Simulation summary

- silicon, V_Si-Te_Si, charge -1, spin 1/2, about Cs symmetry, nucleus: Si with 3 Si at 2.36 to 2.40 Å, with the most spin, mean of 2 alike: DD-PBE0 on HSE06 geometries net spin on the atom (in its Voronoi cell) 0.223 electrons